Computed values

compound & case & functional & remark & ¹¹⁵In nuclear quadrupole coupling constant (C_Q) [MHz] \\
\hline
InGaZnO4 quenched into the amorphous state at 270 K ps⁻¹ & In atom (bonded to 6 O; 3.28 Å from the defect) at an O vacancy holding two H (charge +2; as one H on metal and a hydroxyl; the missing O was bonded to 1 In, 1 Ga and 2 Zn; nearest metals Ga at 1.8 Å, Zn at 2.1 Å, In at 2.3 Å, Zn at 2.5 Å and Zn at 3.3 Å) & LAK on r2SCAN geometries & such values missed their lab check, which had only other elements; a learned potential made the glass & -146 \\